Calculated properties

Q: What does HSE06-D3(BJ)//r²SCAN+rVV10 with a ωB97M-V cluster correction give for the reaction GeH3CH3(g) → GeH2CH3* + H* (dissociative adsorption) at the two atoms of one dimer (bare Si and bare Si) on Si(001)-(2×1) with all other surface sites capped by Cl (surface supercell of 2.36 nm²) (remark: r2SCAN+rVV10 missed its lab check on barriers)?
A: The activation barrier (from the adsorbed state) is 0.38 eV, the transition-state energy (relative to the separated reactants) is -0.51 eV and the reverse barrier is 2.21 eV.

Task: estimate the HSE06-D3(BJ)//r²SCAN+rVV10 result for the reaction C3H9OSi* + H2O → C3H10OSi + OH* at a full inhibitor layer of (diethylamino)trimethylsilane (bound by SiMe3(NEt2) + H* → SiC3H9* + C4H11N; 2.5 per nm²) on non-crystalline HfO2 with 6.7 surface OH groups per square nanometer (supercell area of 1.19 nm²) (remark: r2SCAN+rVV10 missed its lab check on layers' densities and losses; one patch of a glass that a learned potential made).
Answer: activation barrier (from the adsorbed state) 0.92 eV, transition-state energy (relative to the separated reactants) 0.14 eV, reaction energy (from the separated reactants to the adsorbed products) 0.07 eV, reaction energy (from the separated reactants to the separated products) 0.56 eV and desorption energy of the gaseous product 0.49 eV

Q: What does ωB97M-V//r²SCAN+rVV10 with a CCSD(T) cluster correction give for the reaction O-SiH(NMe2)2* → O-SiH2(NMe2)* + MeN=CH2 (β-hydride elimination; following O-H* + SiH(NMe2)3 → O-SiH(NMe2)2* + HNMe2; the grafted Si is bonded to one O of the surface) on hydroxylated (101) surface of α-cristobalite SiO2, 4.9 OH nm⁻², all single silanols (surface supercell of 1.63 nm²) (remark: not checked against measurements; a lower path may exist)?
A: The activation barrier is 3.29 eV and the reverse barrier (from the adsorbed products) is 1.72 eV.

Q: What does rev-vdW-DF2 on r²SCAN+rVV10 geometries give for the reaction Si-O + H2O → Si-OH + H-O of one molecule with one Si-O bond in amorphous phase of Zn2SiO4 (at one 1.6 Å bond chosen for a low-energy saddle point, where the Si under attack has 4 O neighbours and the leaving O has 1 Si and 1 Zn, its other bond lying at 109° to this one) (remark: barely checked against measurements; a learned potential made the glass; other bonds change too; probably about 0.2 eV too low, to judge by coupled cluster on molecules; the search is unsure in glasses with a metal; the highest of 2 saddles; includes the molecule's move from another atom, where it may react more easily)?
A: The activation barrier (from the molecule's lowest state beside the bond) is 0.73 eV.